First-principles data

At the LAK level, a 2D sheet of SnGePCl (in-plane strain: +1.5%, biaxial) shows a calculated band gap of 1.4 eV.